First-principles data

r2SCAN+U gives MnP4O11 (space group P-1) a calculated least direct gap of 4.18 eV.